Relaxed structures from a DFT study of As on C's site in B4C (Cm)

They can include metastable forms and reference structures, such as a clean host or a free molecule. Learned potentials proposed many of the starting structures, and made any amorphous part.

A periodic cell (AsB96C23, charge -3), relaxed in r2SCAN with forces of up to 0.25 eV/Å left:
120
Lattice="-4.8622 0 8.8409 -8.7521 -5.594 -0.0004 8.7521 -5.594 0.0004" pbc="T T T"
B -4.353 -8.401 0.007
B 0.907 -9.739 0.449
B -3.483 -6.952 0.542
B 0.865 -7.004 0.506
B 5.262 -6.957 0.517
B -3.488 -4.257 0.512
B 0.852 -4.156 0.516
B 5.262 -4.233 0.532
B 0.896 -1.442 0.474
B -6.336 -6.507 1.29
B 2.372 -6.474 1.333
B -6.328 -4.691 1.257
B 2.368 -4.675 1.349
B -1.993 -3.702 1.346
B -1.987 -1.903 1.338
B -0.529 -10.258 1.35
B -1.981 -9.287 1.353
B -4.926 -7.497 1.412
B -1.986 -7.492 1.352
B 3.805 -7.471 1.404
B -0.577 -6.496 1.432
B -0.582 -4.683 1.43
B -4.928 -3.694 1.389
B 3.81 -3.707 1.431
B -0.543 -0.917 1.359
B 1.025 -9.719 2.163
B 0.992 -1.432 2.207
B -3.437 -6.979 2.276
B 0.945 -7.012 2.265
B 5.313 -6.96 2.262
B -3.44 -4.212 2.258
B 5.325 -4.228 2.276
B 0.912 -4.148 2.289
B -8.605 -5.603 2.654
B -6.87 -5.577 2.691
B -2.544 -8.374 2.801
B 1.841 -5.58 2.787
B -2.568 -2.798 2.785
B -4.359 -8.404 2.892
B 0.025 -5.593 2.896
B -4.366 -2.785 2.871
C 1.034 -8.371 3.052
C -3.315 -5.589 3.095
C 5.424 -5.603 3.06
C 0.989 -2.756 3.119
B -4.651 -5.597 3.577
B -0.24 -8.735 3.765
B -0.327 -2.58 3.755
B 4.221 -5.583 3.863
C -1.674 -8.326 4.116
C -5.999 -5.589 4.059
C 2.771 -5.586 4.097
C -1.691 -2.838 4.103
C -5.111 -8.39 4.382
B 1.914 -8.387 4.387
B -2.445 -5.584 4.423
C -0.704 -5.594 4.392
B 6.256 -5.59 4.428
As -9.128 -5.02 4.385
C -5.091 -2.789 4.368
B 1.909 -2.796 4.414
B -5.97 -6.957 4.939
B -1.578 -7.003 4.925
B 2.791 -6.951 4.934
B -5.916 -4.213 4.935
B -1.572 -4.172 4.94
B 2.753 -4.24 4.945
B -1.966 -9.594 5.047
B -1.613 -1.481 4.995
B -4.504 -9.3 5.748
B -4.455 -7.485 5.746
B -4.402 -3.683 5.749
B -4.441 -1.905 5.738
B -3.195 -10.36 5.815
B 1.367 -7.486 5.847
B -8.829 -6.634 5.846
B -0.067 -6.497 5.76
B -0.07 -4.7 5.759
B -3.059 -0.94 5.839
B -7.396 -7.534 5.897
B -3.015 -6.493 5.853
B -3.001 -4.683 5.854
B -7.295 -3.68 5.939
B 1.35 -3.713 5.859
B -8.396 -4.905 6.254
B -10.115 -4.179 6.631
B -1.495 -7.015 6.686
B 2.888 -6.966 6.677
B -5.872 -6.942 6.688
B -5.766 -4.21 6.688
B -1.496 -4.184 6.695
B 2.849 -4.209 6.689
B -1.541 -1.464 6.716
B -4.997 -8.376 7.192
B -0.624 -5.597 7.209
B -4.95 -2.784 7.19
B -6.779 -8.392 7.341
B -11.221 -5.62 7.295
B -9.475 -5.646 7.34
B -2.426 -5.594 7.326
B -6.721 -2.778 7.337
C -1.324 -8.398 7.499
C -5.815 -5.567 7.494
C 3.017 -5.592 7.489
B -7.342 -5.482 7.539
C -1.339 -2.846 7.543
B -2.671 -8.41 7.947
B 1.678 -5.588 7.975
B -2.681 -2.755 7.973
C -4.013 -8.364 8.451
C 0.345 -5.591 8.492
C -4.021 -2.8 8.477
C -8.449 -5.633 8.568
C -7.493 -8.379 8.828
C -11.88 -5.607 8.759
B -4.956 -5.59 8.824
C -3.162 -5.577 8.806
B 3.902 -5.591 8.79
B -9.216 -2.796 8.823
C -7.48 -2.809 8.812

A periodic cell (AsB96C23, charge -2, atomic moments summing to 0.6 μB), relaxed in r2SCAN with forces of up to 0.35 eV/Å left:
120
Lattice="-4.8622 0 8.8409 -8.7521 -5.594 -0.0004 8.7521 -5.594 0.0004" pbc="T T T"
B -4.356 -8.395 0.003
B 0.903 -9.739 0.461
B 0.86 -7.017 0.51
B 5.259 -6.952 0.515
B -3.484 -6.946 0.537
B -3.486 -4.251 0.518
B 0.851 -4.169 0.51
B 5.26 -4.23 0.526
B 0.903 -1.441 0.471
B -1.984 -9.286 1.35
B -1.992 -7.491 1.345
B -6.332 -6.501 1.289
B 2.368 -6.492 1.338
B -6.329 -4.688 1.27
B 2.371 -4.695 1.337
B -1.991 -3.698 1.347
B -1.986 -1.898 1.335
B -0.534 -10.262 1.357
B -4.928 -7.491 1.41
B 3.806 -7.476 1.407
B -0.583 -6.503 1.43
B -0.584 -4.689 1.425
B -4.925 -3.692 1.396
B 3.806 -3.705 1.425
B -0.542 -0.921 1.359
B 1.016 -9.734 2.178
B 1.001 -1.438 2.198
B -3.439 -6.972 2.272
B 0.928 -7.03 2.273
B 5.316 -6.96 2.261
B -3.433 -4.207 2.264
B 0.929 -4.174 2.266
B 5.32 -4.216 2.268
B -8.599 -5.606 2.656
B -6.866 -5.584 2.701
B -2.555 -8.37 2.792
B 1.82 -5.597 2.784
B -2.559 -2.786 2.788
B -4.363 -8.397 2.89
B 0.018 -5.601 2.893
B -4.361 -2.785 2.879
C 1.017 -8.402 3.08
C -3.311 -5.584 3.094
C 5.407 -5.591 3.057
C 1.041 -2.78 3.084
B -4.648 -5.596 3.58
B -0.297 -2.737 3.602
B -0.287 -8.702 3.741
B 4.135 -5.603 3.704
C -1.684 -8.325 4.109
C -5.996 -5.589 4.064
C 2.746 -5.59 4.092
C -1.635 -2.788 4.099
C -5.103 -8.39 4.385
B 1.915 -8.393 4.402
B -2.44 -5.573 4.418
C -0.703 -5.589 4.389
As -9.206 -5.217 4.423
C -5.091 -2.784 4.37
B 1.913 -2.798 4.418
B 6.174 -5.57 4.452
B -5.967 -6.956 4.94
B -1.576 -6.996 4.925
B 2.793 -6.953 4.936
B -5.911 -4.213 4.94
B -1.558 -4.155 4.941
B 2.777 -4.237 4.945
B -1.917 -9.604 5.018
B -1.623 -1.446 5
B -4.451 -7.482 5.749
B -4.397 -3.672 5.748
B -4.44 -1.891 5.743
B -4.489 -9.289 5.77
B -3.014 -6.484 5.849
B -0.064 -6.495 5.76
B -2.995 -4.668 5.847
B -0.061 -4.698 5.761
B -3.068 -0.909 5.85
B -3.152 -10.32 5.871
B -7.394 -7.535 5.898
B 1.369 -7.481 5.851
B -8.811 -6.61 5.921
B -7.29 -3.67 5.935
B 1.359 -3.717 5.859
B -8.378 -4.884 6.264
B -10.15 -4.17 6.65
B -1.495 -7.008 6.684
B 2.889 -6.961 6.681
B -5.871 -6.941 6.689
B -5.76 -4.207 6.689
B -1.489 -4.173 6.693
B 2.859 -4.208 6.692
B -1.533 -1.439 6.729
B -5.001 -8.372 7.199
B -0.622 -5.592 7.208
B -4.948 -2.781 7.191
B -6.779 -8.39 7.339
B -11.215 -5.597 7.312
B -2.423 -5.59 7.322
B -6.719 -2.773 7.338
B -9.473 -5.633 7.356
C -1.332 -8.385 7.505
C -5.807 -5.567 7.493
C 3.02 -5.589 7.494
B -7.329 -5.472 7.546
C -1.344 -2.826 7.537
B -2.678 -8.406 7.957
B 1.679 -5.587 7.976
B -2.683 -2.793 7.991
C -4.021 -8.37 8.46
C 0.344 -5.589 8.491
C -4.022 -2.805 8.482
C -8.443 -5.619 8.571
C -7.496 -8.378 8.824
C -11.879 -5.598 8.77
B -4.954 -5.598 8.82
C -3.161 -5.588 8.804
B 3.903 -5.591 8.794
B -9.216 -2.793 8.824
C -7.479 -2.803 8.814

A periodic cell (AsB252C62, charge -2, atomic moments summing to 0.6 μB), relaxed in r2SCAN:
315
Lattice="1.4589 0 13.2618 -10.6971 -8.391 -4.4211 10.6971 -8.391 4.4211" pbc="T T T"
B -8.264 -7.489 -3.152
B -8.266 -9.3 -3.141
B -5.372 -9.765 -2.16
B -5.373 -7.017 -2.16
B -8.801 -8.386 -1.719
B -4.5 -11.187 -1.639
B -4.501 -5.595 -1.637
B -6.3 -11.187 -1.53
B -6.299 -5.595 -1.532
C -5.248 -8.391 -1.332
B -2.212 -5.586 -0.851
B -2.212 -11.196 -0.847
B -6.586 -8.393 -0.833
C -7.931 -8.387 -0.351
C -3.553 -11.184 -0.349
C -3.55 -5.59 -0.346
C -2.641 -13.975 -0.029
B -0.004 -11.19 0.007
B -4.372 -8.387 -0.012
C -2.64 -8.392 -0.031
B -0.003 -5.598 0.009
C -2.635 -2.8 -0.021
B 0.921 -15.339 0.454
B 0.869 -12.627 0.532
B -3.504 -12.543 0.519
B -7.901 -9.755 0.526
B -3.505 -9.825 0.516
B 0.866 -9.755 0.533
B -7.849 -7.009 0.528
B -3.491 -6.954 0.514
B 0.868 -7.032 0.534
B -3.497 -4.23 0.525
B 0.871 -4.16 0.528
B 0.919 -1.446 0.457
B -0.523 -15.858 1.344
B -1.976 -14.874 1.339
B -1.993 -13.075 1.341
B -6.38 -10.283 1.334
B -1.996 -9.293 1.34
B -1.991 -7.493 1.341
B -6.326 -6.463 1.328
B 2.379 -4.691 1.35
B -1.989 -3.696 1.35
B -1.977 -1.897 1.337
B -0.528 -0.927 1.345
B -0.574 -12.099 1.438
B 2.371 -12.096 1.353
B -0.576 -10.284 1.437
B 2.372 -10.292 1.353
B -4.951 -9.293 1.419
B -4.931 -7.471 1.415
B -0.571 -6.503 1.441
B 2.376 -6.493 1.354
B -0.572 -4.686 1.438
B 1.027 -15.332 2.179
B 1.012 -1.443 2.192
B -3.437 -12.556 2.266
B 0.928 -12.634 2.293
B 5.322 -12.564 2.267
B -3.438 -9.809 2.265
B 0.937 -9.773 2.281
B 5.311 -9.815 2.29
B -7.803 -9.746 2.275
B -7.693 -7.001 2.275
B -3.424 -6.966 2.264
B 0.942 -7.015 2.283
B 5.316 -6.97 2.282
B -3.426 -4.212 2.274
B 0.936 -4.163 2.282
B 5.324 -4.219 2.264
B -2.547 -13.96 2.789
B 1.811 -11.197 2.794
B -2.56 -8.39 2.784
B 6.193 -8.392 2.801
B 1.818 -5.59 2.796
B -2.547 -2.79 2.796
B 0.015 -11.201 2.907
B -4.362 -8.386 2.888
B 4.394 -8.39 2.919
B 0.022 -5.589 2.91
C 1.025 -14.005 3.092
C -3.306 -11.178 3.094
C 5.451 -11.196 3.105
C -7.752 -8.367 3.073
C 1.075 -8.393 3.107
B -9.277 -8.273 3.134
C -3.29 -5.593 3.09
C 5.451 -5.589 3.097
C 1.049 -2.776 3.094
B -4.646 -11.192 3.575
B 4.108 -11.19 3.586
B -0.27 -8.397 3.575
B 8.493 -8.386 3.56
B -4.625 -5.586 3.583
B 4.111 -5.597 3.579
B -0.287 -2.73 3.626
B -0.286 -14.304 3.748
C -1.682 -13.924 4.113
C -5.984 -11.193 4.078
C 2.767 -11.179 4.079
C -1.611 -8.388 4.074
C 7.157 -8.386 4.08
C -5.959 -5.584 4.088
C 2.772 -5.6 4.082
C -1.631 -2.798 4.111
B 1.929 -13.986 4.409
C 3.679 -13.976 4.378
B -2.441 -11.169 4.423
C -0.703 -11.183 4.397
B 6.331 -11.185 4.419
B -6.898 -8.393 4.389
C -5.102 -8.389 4.369
B 1.947 -8.391 4.427
C 3.68 -8.389 4.408
B -2.43 -5.595 4.42
C -0.697 -5.595 4.4
B 6.323 -5.588 4.417
B 1.929 -2.801 4.424
C 3.666 -2.797 4.386
B -1.572 -12.594 4.93
B 2.827 -12.546 4.935
B -5.948 -9.814 4.918
B -1.561 -9.745 4.943
B 7.206 -9.747 4.945
B -5.949 -6.968 4.92
B -1.558 -7.033 4.941
B 7.203 -7.022 4.944
B 2.822 -4.239 4.942
B 2.822 -9.825 4.951
B 2.822 -6.956 4.952
B -1.559 -4.163 4.951
B 4.348 -13.061 5.748
B -4.431 -9.284 5.741
B -4.433 -7.495 5.741
B -0.05 -12.083 5.761
B 5.762 -12.084 5.844
B -0.05 -10.283 5.763
B 5.761 -10.276 5.849
B -7.389 -9.306 5.835
B 4.336 -9.288 5.772
B -7.39 -7.482 5.836
B 4.336 -7.488 5.773
B -3.006 -6.509 5.845
B -0.05 -6.5 5.765
B 5.756 -6.495 5.848
B -0.049 -4.703 5.769
B 5.75 -4.679 5.844
B 4.328 -3.695 5.757
B 1.47 -14.854 5.938
B 1.39 -13.063 5.852
B -3.007 -12.083 5.859
B -3.007 -10.266 5.851
B 1.377 -9.298 5.858
B 1.377 -7.483 5.858
B -3.005 -4.691 5.858
B 1.387 -3.736 5.858
B 1.367 -1.953 5.905
B -0.064 -1.032 5.942
B 0.381 -16.075 6.284
B -1.484 -12.604 6.688
B 2.913 -12.547 6.69
B -5.857 -9.811 6.665
B -1.487 -9.76 6.691
B 2.898 -9.807 6.699
B 7.274 -9.757 6.691
B -5.86 -6.972 6.668
B -1.488 -7.022 6.69
B 2.896 -6.97 6.7
B 7.274 -7.008 6.688
B -1.487 -4.183 6.7
B 2.902 -4.226 6.694
B 10.858 -8.406 7.069
B 3.825 -13.96 7.198
B -0.612 -11.183 7.206
B -4.985 -8.391 7.187
B 3.779 -8.389 7.224
B -0.613 -5.603 7.211
B 3.77 -2.792 7.205
B 2.038 -13.957 7.339
B -2.405 -11.186 7.319
B 6.349 -11.179 7.324
B -6.772 -8.395 7.281
B 1.975 -8.39 7.328
B -2.406 -5.601 7.319
B 6.344 -5.595 7.317
B 1.985 -2.81 7.337
C -1.346 -13.974 7.514
C -5.716 -11.178 7.505
C 3.025 -11.178 7.521
C -1.348 -8.39 7.52
C 7.353 -8.385 7.487
C -5.719 -5.605 7.508
C 3.019 -5.596 7.523
C -1.376 -2.842 7.558
B 1.678 -11.198 7.986
B -2.697 -8.396 7.975
B 1.675 -5.588 7.995
B 6.071 -8.391 8.1
C 0.341 -11.187 8.497
C -4.034 -8.393 8.482
C 4.699 -8.392 8.535
C 0.336 -5.601 8.502
B -0.481 -13.987 8.836
C 1.264 -13.991 8.816
B -4.847 -11.194 8.824
C -3.119 -11.193 8.809
B 3.882 -11.186 8.849
C 5.615 -11.184 8.825
B -9.207 -8.393 8.779
C -7.468 -8.397 8.754
B -0.484 -8.393 8.841
C 1.249 -8.392 8.82
B -4.849 -5.592 8.827
C -3.12 -5.592 8.809
B 3.879 -5.595 8.849
C 5.611 -5.598 8.825
C 1.246 -2.805 8.825
B 8.102 -8.374 8.901
As 10.252 -8.03 8.85
B -0.487 -2.811 8.86
B -3.976 -9.755 9.349
B -3.975 -7.029 9.35
B 0.384 -15.446 9.367
B -3.979 -12.636 9.354
B 0.39 -12.553 9.36
B 4.763 -12.62 9.37
B 0.389 -9.831 9.364
B 4.738 -9.753 9.385
B 9.065 -9.849 9.444
B 0.386 -6.958 9.367
B 4.723 -7.033 9.387
B -3.988 -4.152 9.361
B 0.384 -4.242 9.372
B 4.755 -4.159 9.367
B 0.395 -1.365 9.386
B 8.775 -6.816 9.451
B 1.891 -14.885 10.179
B 1.891 -13.088 10.181
B -2.475 -12.089 10.177
B 6.263 -12.09 10.199
B -5.41 -10.287 10.246
B -2.476 -10.29 10.178
B 6.24 -10.302 10.207
B 1.892 -9.293 10.19
B 1.887 -7.491 10.19
B -5.41 -6.501 10.244
B -2.476 -6.495 10.18
B 6.21 -6.501 10.215
B -2.478 -4.695 10.181
B 6.261 -4.694 10.191
B 1.889 -3.705 10.185
B 1.893 -1.91 10.186
B -1.06 -14.888 10.269
B -1.053 -13.074 10.27
B 3.31 -12.104 10.276
B 3.305 -10.289 10.284
B -1.055 -9.303 10.271
B 7.619 -9.314 10.31
B -1.057 -7.485 10.273
B 7.543 -7.532 10.329
B 3.294 -6.491 10.286
B 3.307 -4.682 10.279
B -1.056 -3.718 10.288
B -1.059 -1.905 10.286
B 0.455 -15.402 11.104
B 0.459 -12.56 11.11
B 4.826 -12.615 11.117
B 0.457 -9.816 11.115
B 4.814 -9.771 11.129
B 0.455 -6.973 11.117
B 4.794 -7.011 11.136
B 9.285 -6.974 11.091
B 0.459 -4.231 11.121
B 4.828 -4.169 11.115
B 0.457 -1.394 11.117
B 9.151 -9.837 11.179
B 1.331 -13.98 11.621
B 5.689 -11.193 11.647
B 1.329 -8.393 11.635
B 5.692 -5.593 11.645
B 1.334 -2.812 11.629
B -0.462 -13.98 11.742
B -0.463 -8.395 11.742
B 3.9 -11.196 11.755
B 8.218 -8.398 11.784
B 9.967 -8.436 11.802
B 3.898 -5.587 11.758
B -0.458 -2.809 11.754
C 0.59 -11.187 11.942
C 0.592 -5.605 11.948
C 4.943 -8.394 11.958
B 3.631 -13.968 12.383
B 7.978 -11.158 12.429
B 3.605 -8.397 12.434
B 8.007 -5.653 12.393
B 3.635 -2.812 12.381
C 2.296 -13.962 12.891
C 6.637 -11.18 12.934
C 2.267 -8.391 12.933
C 6.666 -5.609 12.92
C 2.301 -2.825 12.897
C 11.006 -8.426 13.009
C 3.185 -11.188 13.246
C 3.184 -5.593 13.248
B 5.811 -8.393 13.284
C 7.534 -8.401 13.262
B 6.685 -9.827 13.808
B 6.693 -6.961 13.799
B 8.206 -9.3 14.621
B 8.208 -7.495 14.614
B 5.265 -13.078 14.684
B 5.248 -9.3 14.716
B 5.253 -7.483 14.713
B 5.271 -3.709 14.681
C 11.289 -8.395 16.335

A periodic cell (AsB96C23, charge -2, net moment 1 μB), relaxed in HSE06 with forces of up to 0.15 eV/Å left:
120
Lattice="-4.8622 0 8.8409 -8.7521 -5.594 -0.0004 8.7521 -5.594 0.0004" pbc="T T T"
B -4.354 -8.395 0.004
B 0.904 -9.741 0.46
B 0.861 -7.016 0.508
B 5.26 -6.955 0.514
B -3.484 -6.95 0.541
B -3.486 -4.252 0.517
B 0.853 -4.17 0.51
B 5.26 -4.23 0.526
B 0.904 -1.439 0.466
B -1.994 -7.493 1.348
B -6.334 -6.5 1.286
B 2.366 -6.491 1.337
B -6.331 -4.689 1.269
B 2.369 -4.696 1.336
B -1.994 -3.696 1.347
B -1.989 -1.899 1.335
B -0.533 -10.262 1.352
B -1.987 -9.286 1.35
B -4.928 -7.493 1.413
B 3.808 -7.477 1.407
B -0.582 -6.502 1.429
B -0.582 -4.688 1.426
B -4.923 -3.691 1.397
B 3.808 -3.705 1.426
B -0.539 -0.922 1.352
B 1.016 -9.733 2.179
B 1.002 -1.44 2.192
B -3.438 -6.973 2.274
B 0.928 -7.028 2.271
B 5.317 -6.96 2.26
B -3.433 -4.207 2.264
B 0.929 -4.173 2.266
B 5.32 -4.217 2.268
B -8.594 -5.606 2.646
B -6.865 -5.585 2.7
B -2.557 -8.372 2.793
B 1.816 -5.596 2.782
B -2.559 -2.786 2.788
B -4.363 -8.397 2.894
B 0.017 -5.6 2.895
B -4.359 -2.784 2.881
C 1.019 -8.398 3.079
C -3.308 -5.584 3.094
C 5.409 -5.592 3.06
C 1.043 -2.779 3.084
B -4.647 -5.596 3.579
B -0.296 -2.736 3.601
B -0.283 -8.708 3.745
B 4.128 -5.6 3.685
C -1.682 -8.324 4.105
C -5.996 -5.589 4.064
C 2.745 -5.589 4.09
C -1.636 -2.789 4.099
C -5.108 -8.389 4.389
B 1.918 -8.393 4.401
B -2.438 -5.573 4.419
C -0.707 -5.587 4.393
As -9.193 -5.214 4.422
C -5.093 -2.784 4.373
B 1.913 -2.796 4.419
B 6.173 -5.569 4.459
B -5.967 -6.956 4.941
B -1.575 -6.995 4.926
B 2.795 -6.955 4.934
B -5.912 -4.213 4.939
B -1.558 -4.155 4.942
B 2.778 -4.233 4.943
B -1.917 -9.6 5.019
B -1.622 -1.445 5.003
B -4.454 -7.483 5.748
B -4.401 -3.671 5.747
B -4.442 -1.892 5.742
B -4.493 -9.287 5.768
B 1.372 -7.48 5.849
B -3.014 -6.483 5.849
B -0.066 -6.493 5.759
B -2.995 -4.668 5.848
B -0.064 -4.699 5.762
B -3.153 -10.319 5.875
B -7.392 -7.534 5.897
B -8.815 -6.611 5.927
B -7.29 -3.668 5.93
B 1.36 -3.715 5.858
B -3.068 -0.907 5.856
B -8.372 -4.884 6.274
B -1.495 -7.008 6.684
B 2.889 -6.961 6.679
B -5.872 -6.939 6.69
B -10.15 -4.173 6.653
B -5.763 -4.207 6.688
B -1.489 -4.173 6.693
B 2.859 -4.207 6.69
B -1.537 -1.438 6.734
B -5.002 -8.372 7.199
B -0.623 -5.593 7.208
B -4.949 -2.781 7.189
B -6.781 -8.389 7.339
B -11.215 -5.597 7.316
B -2.423 -5.591 7.323
B -6.723 -2.774 7.336
B -9.473 -5.634 7.363
C -1.329 -8.385 7.502
C -5.805 -5.566 7.497
C 3.022 -5.588 7.491
B -7.328 -5.476 7.543
C -1.342 -2.826 7.537
B -2.678 -8.41 7.951
B 1.679 -5.588 7.973
B -2.683 -2.792 7.988
C -4.021 -8.371 8.46
C 0.343 -5.59 8.491
C -4.024 -2.806 8.481
C -8.44 -5.624 8.573
C -7.499 -8.381 8.829
C -11.88 -5.597 8.775
B -4.949 -5.598 8.821
C -3.162 -5.588 8.808
B 3.907 -5.591 8.791
B -9.214 -2.796 8.823
C -7.481 -2.803 8.817

A periodic cell (AsB96C23, charge -3), relaxed in HSE06 with forces of up to 0.12 eV/Å left:
120
Lattice="-4.8622 0 8.8409 -8.7521 -5.594 -0.0004 8.7521 -5.594 0.0004" pbc="T T T"
B -4.352 -8.402 0.007
B 0.909 -9.74 0.45
B -3.483 -6.955 0.542
B 0.867 -7.004 0.503
B 5.262 -6.96 0.515
B -3.488 -4.258 0.511
B 0.853 -4.157 0.516
B 5.263 -4.233 0.532
B 0.898 -1.44 0.47
B -0.528 -10.258 1.347
B -6.338 -6.506 1.288
B 2.372 -6.472 1.331
B -6.331 -4.692 1.257
B 2.366 -4.676 1.346
B -1.996 -3.701 1.346
B -1.99 -1.905 1.338
B -1.983 -9.286 1.352
B -4.926 -7.498 1.415
B -1.989 -7.493 1.352
B 3.807 -7.474 1.403
B -0.575 -6.495 1.431
B -0.58 -4.683 1.43
B -4.926 -3.694 1.39
B 3.813 -3.707 1.431
B -0.542 -0.92 1.353
B 1.024 -9.717 2.166
B 0.993 -1.434 2.203
B -3.436 -6.979 2.276
B 0.947 -7.007 2.261
B 5.314 -6.961 2.261
B -3.439 -4.212 2.257
B 5.325 -4.227 2.276
B 0.916 -4.149 2.286
B -8.601 -5.605 2.645
B -6.869 -5.578 2.691
B -2.546 -8.374 2.801
B 1.839 -5.579 2.785
B -2.567 -2.798 2.787
B -4.359 -8.404 2.895
B 0.026 -5.591 2.898
B -4.365 -2.785 2.873
C 1.04 -8.363 3.049
C -3.312 -5.588 3.095
C 5.426 -5.603 3.062
C 0.993 -2.758 3.116
B -4.651 -5.596 3.575
B -0.324 -2.584 3.749
B -0.231 -8.727 3.771
B 4.217 -5.582 3.845
C -1.672 -8.327 4.112
C -6 -5.589 4.06
C 2.772 -5.586 4.094
C -1.686 -2.835 4.106
C -5.116 -8.39 4.386
B 1.918 -8.387 4.385
B -2.443 -5.583 4.423
C -0.707 -5.592 4.395
B 6.253 -5.591 4.436
As -9.117 -5.016 4.389
C -5.094 -2.789 4.372
B 1.909 -2.794 4.415
B -5.97 -6.958 4.94
B -1.578 -7.002 4.924
B 2.793 -6.953 4.933
B -5.916 -4.212 4.935
B -1.571 -4.172 4.942
B 2.754 -4.237 4.944
B -1.966 -9.594 5.046
B -1.614 -1.476 5
B -4.509 -9.299 5.749
B -4.459 -7.487 5.746
B -4.406 -3.681 5.749
B -4.444 -1.905 5.739
B -3.197 -10.359 5.818
B 1.368 -7.486 5.845
B -0.07 -6.496 5.759
B -0.073 -4.701 5.761
B -3.063 -0.938 5.847
B -7.396 -7.532 5.895
B -8.834 -6.636 5.855
B -3.016 -6.493 5.85
B -3 -4.683 5.854
B -7.295 -3.679 5.935
B 1.35 -3.712 5.858
B -8.394 -4.905 6.263
B -10.118 -4.182 6.634
B -1.496 -7.015 6.684
B 2.886 -6.967 6.676
B -5.873 -6.941 6.688
B -5.769 -4.21 6.687
B -1.496 -4.185 6.696
B 2.847 -4.208 6.688
B -1.547 -1.462 6.72
B -5 -8.376 7.192
B -0.626 -5.598 7.209
B -4.952 -2.784 7.189
B -6.782 -8.39 7.34
B -11.224 -5.62 7.299
B -9.478 -5.646 7.347
B -2.426 -5.595 7.325
B -6.724 -2.78 7.335
C -1.321 -8.398 7.497
C -5.813 -5.566 7.496
C 3.019 -5.592 7.488
B -7.341 -5.486 7.534
C -1.339 -2.845 7.543
B -2.671 -8.415 7.941
B 1.678 -5.59 7.974
B -2.682 -2.757 7.973
C -4.014 -8.366 8.451
C 0.343 -5.593 8.492
C -4.024 -2.802 8.477
C -8.446 -5.636 8.567
C -7.496 -8.382 8.832
C -11.882 -5.606 8.765
B -4.951 -5.59 8.824
C -3.162 -5.576 8.809
B 3.906 -5.591 8.788
B -9.214 -2.799 8.822
C -7.481 -2.809 8.816

A periodic cell (AsB96C23, charge -2, net moment 1 μB), relaxed in DD-RSH-CAM with forces of up to 0.14 eV/Å left:
120
Lattice="-4.8622 0 8.8409 -8.7521 -5.594 -0.0004 8.7521 -5.594 0.0004" pbc="T T T"
B -4.354 -8.395 0.003
B 0.903 -9.739 0.46
B 0.86 -7.017 0.507
B 5.259 -6.953 0.514
B -3.485 -6.949 0.541
B -3.486 -4.253 0.517
B 0.852 -4.168 0.51
B 5.26 -4.232 0.526
B 0.904 -1.441 0.466
B -1.994 -7.493 1.347
B -6.334 -6.501 1.286
B 2.366 -6.492 1.336
B -6.331 -4.688 1.268
B 2.369 -4.695 1.335
B -1.994 -3.696 1.347
B -1.988 -1.898 1.335
B -0.535 -10.261 1.352
B -1.987 -9.286 1.35
B -4.928 -7.493 1.413
B 3.807 -7.476 1.406
B -0.583 -6.502 1.429
B -0.583 -4.687 1.426
B -4.924 -3.692 1.397
B 3.807 -3.706 1.426
B -0.54 -0.924 1.351
B 1.016 -9.732 2.18
B 1.003 -1.442 2.192
B -3.438 -6.972 2.275
B 0.928 -7.03 2.272
B 5.317 -6.958 2.261
B -3.432 -4.208 2.264
B 0.93 -4.171 2.266
B 5.32 -4.218 2.269
B -8.595 -5.608 2.646
B -6.865 -5.585 2.7
B -2.557 -8.372 2.794
B 1.817 -5.596 2.784
B -2.559 -2.785 2.789
B -4.364 -8.397 2.896
B 0.016 -5.6 2.897
B -4.361 -2.784 2.883
C 1.018 -8.398 3.079
C -3.307 -5.584 3.094
C 5.41 -5.591 3.061
C 1.044 -2.779 3.083
B -4.646 -5.596 3.579
B -0.296 -2.735 3.6
B -0.283 -8.708 3.745
B 4.127 -5.6 3.685
C -1.682 -8.322 4.105
C -5.997 -5.589 4.063
C 2.744 -5.589 4.089
C -1.636 -2.788 4.099
C -5.108 -8.389 4.388
B 1.918 -8.393 4.398
B -2.438 -5.572 4.418
C -0.707 -5.587 4.391
As -9.195 -5.216 4.422
C -5.094 -2.784 4.371
B 1.914 -2.797 4.417
B 6.176 -5.567 4.458
B -5.967 -6.955 4.941
B -1.575 -6.996 4.925
B 2.794 -6.954 4.933
B -5.913 -4.214 4.938
B -1.558 -4.154 4.942
B 2.777 -4.235 4.943
B -1.918 -9.596 5.019
B -1.621 -1.446 5.003
B -4.454 -7.483 5.747
B -4.401 -3.671 5.746
B -4.442 -1.891 5.74
B -4.492 -9.287 5.767
B 1.37 -7.479 5.848
B -3.015 -6.484 5.849
B -0.066 -6.493 5.759
B -2.996 -4.667 5.848
B -0.064 -4.699 5.761
B -3.153 -10.318 5.875
B -7.392 -7.533 5.898
B -8.814 -6.613 5.929
B -7.291 -3.668 5.929
B 1.359 -3.716 5.858
B -3.068 -0.907 5.855
B -8.371 -4.885 6.274
B -1.494 -7.01 6.684
B 2.89 -6.96 6.679
B -5.87 -6.938 6.691
B -10.149 -4.172 6.652
B -5.763 -4.209 6.688
B -1.489 -4.172 6.694
B 2.86 -4.209 6.691
B -1.536 -1.439 6.735
B -5.001 -8.372 7.2
B -0.622 -5.592 7.21
B -4.949 -2.781 7.189
B -6.781 -8.389 7.342
B -11.215 -5.597 7.318
B -2.424 -5.591 7.325
B -6.724 -2.775 7.338
B -9.473 -5.634 7.366
C -1.328 -8.386 7.502
C -5.804 -5.565 7.497
C 3.024 -5.588 7.491
B -7.327 -5.477 7.546
C -1.341 -2.826 7.537
B -2.677 -8.41 7.952
B 1.68 -5.588 7.973
B -2.683 -2.793 7.988
C -4.021 -8.371 8.459
C 0.343 -5.59 8.49
C -4.024 -2.807 8.48
C -8.44 -5.625 8.574
C -7.499 -8.381 8.828
C -11.88 -5.597 8.774
B -4.95 -5.598 8.82
C -3.162 -5.587 8.807
B 3.907 -5.591 8.79
B -9.214 -2.796 8.822
C -7.481 -2.803 8.816
